| Formula | Theory | Remark | Result |
|---|---|---|---|
| W adatom on pseudomorphic 2 ML Nb/Ta(110) | PBEsol | not checked against measurements; the added element's arrangement is assumed | adatom migration barrier for hopping in the most favourable direction 0.540 eV |
| single Na adatom on Si(100)-(2×1), with one OH and one H on each dimer, and every OH on the same side of the row | rev-vdW-DF2 | the same calculation in r2SCAN+rVV10 missed its lab check on barriers; a lower route may have been missed | adatom migration barrier for hopping in the most favourable direction 0.492 eV; Ed (hopping, second easiest direction) 0.873 eV |
| single H adatom on the Pd(100) surface | r2SCAN+rVV10 | this method missed its lab check on barriers; the slab's magnetism may be an artefact | adatom migration barrier for hopping in the most favourable direction 0.038 eV |
| single Ga atom adsorbed on clean InP(110) | rev-vdW-DF2 | the same calculation in r2SCAN+rVV10 missed its lab check on barriers | adatom migration barrier for hopping in the most favourable direction 0.164 eV; Ed (hopping, second easiest direction) 0.420 eV |
| adsorbed Hf monomer on TiN(111) with a full NH overlayer that continues the N sublattice | rev-vdW-DF2 | the same calculation in r2SCAN+rVV10 missed its lab check on barriers; the adatom is metastable, as it's lower once it enters or rearranges the surface; it has partly or wholly broken a bond of the surface; an idealized termination | adatom migration barrier for hopping in the most favourable direction 1.493 eV |